DFT results

Calculations on an O atom (bonded to 1 Ga and 2 Zn; 2.54 Å from the defect) at an O vacancy (charge +2; the missing O was bonded to 1 Ga and 3 Zn; nearest metals Ga at 1.8 Å, Zn at 2.2 Å, Zn at 2.3 Å, Zn at 2.3 Å and Zn at 3.1 Å) in amorphous Ga-Zn oxide (Ga:Zn = 1:2) with HSE06 on r2SCAN geometries (remark: such values missed their lab check; a learned potential made the glass) yield a ¹⁷O quadrupole coupling constant (C_Q) of 4.70 MHz.

Calculations on an O atom (bonded to 1 Ga and 2 Zn at 1.83 to 1.97 Å) in In-Ga-Zn oxide (amorphous, 1:4:1 metal atomic ratio) (defect-free, quenched sample 8) with LAK on r2SCAN geometries (remark: such values missed their lab check; a learned potential made the glass; the sign means little, as η is near 1) yield a ¹⁷O quadrupole coupling constant (C_Q) of 4.81 MHz.

Calculations on an O atom (bonded to 3 In; 3.82 Å from the defect) at interstitial H (charge +1; as a hydroxyl; nearest metals Zn at 2.4 Å, In at 2.6 Å, In at 2.7 Å, In at 2.8 Å and In at 3.4 Å) in amorphous In-Ga-Zn oxide (In:Ga:Zn = 3:1:1) with LAK on r2SCAN geometries (remark: such values missed their lab check; a learned potential made the glass) yield a ¹⁷O quadrupole coupling constant (C_Q) of 5.11 MHz.

Calculations on an O atom (bonded to 1 In and 2 Ga; 2.56 Å from the defect) at an O vacancy (charge 0; the missing O was bonded to 1 In and 2 Ga; nearest metals Ga at 1.6 Å, In at 1.7 Å, Ga at 1.9 Å, Ga at 3.0 Å and Ga at 3.4 Å) in amorphous indium gallium oxide with an atomic In:Ga ratio of 1:2 with LAK on r2SCAN geometries (remark: such values missed their lab check; a learned potential made the glass) yield a ¹⁷O quadrupole coupling constant (C_Q) of 4.47 MHz.

Calculations on an O atom (bonded to 3 Ga at 1.82 to 2.09 Å) (the lower in coupling of 2 such) in Ga2O3 (amorphous) (defect-free, quenched sample 6) with LAK on r2SCAN geometries (remark: such values missed their lab check; a learned potential made the glass) yield a ¹⁷O quadrupole coupling constant (C_Q) of 4.10 MHz.

Calculations on an O atom (bonded to 3 Ga; 3.64 Å from the defect) at an O vacancy (charge +2; the missing O was bonded to 3 Ga; nearest metals Ga at 1.9 Å, Ga at 2.6 Å, Ga at 2.8 Å, Ga at 3.0 Å and Ga at 3.0 Å) in amorphous gallium zinc oxide with an atomic Ga:Zn ratio of 5:1 with r²SCAN (remark: such values missed their lab check; a learned potential made the glass; includes a lasting rearrangement of the glass) yield a ¹⁷O quadrupole coupling constant (C_Q) of 5.92 MHz and a ηQ of 0.21.

With HSE06 on r2SCAN geometries, we obtain for an O atom (bonded to 3 Ga; to 3 Ga and 1 Zn without the defect; 2.28 Å from the defect) at interstitial H (charge -1; as a hydroxyl; nearest metals Ga at 2.4 Å, Zn at 2.4 Å, Zn at 2.5 Å, Ga at 3.0 Å and Ga at 3.4 Å) in amorphous gallium zinc oxide with an atomic Ga:Zn ratio of 2:1 (remark: such values missed their lab check; a learned potential made the glass; metals trap two of the electrons; includes a lasting rearrangement of the glass) a ¹⁷O quadrupole coupling constant (C_Q) of 4.90 MHz.

Calculations on an O atom (bonded to 4 In; 3.62 Å from the defect) at interstitial H (charge -1; as H on metal; nearest metals Zn at 1.8 Å, In at 2.0 Å, In at 3.3 Å, In at 3.3 Å and In at 3.4 Å) in amorphous indium zinc oxide with an atomic In:Zn ratio of 5:1 with HSE06 on r2SCAN geometries (remark: such values missed their lab check; a learned potential made the glass; usually not the lowest form at this charge) yield a ¹⁷O quadrupole coupling constant (C_Q) of 3.05 MHz.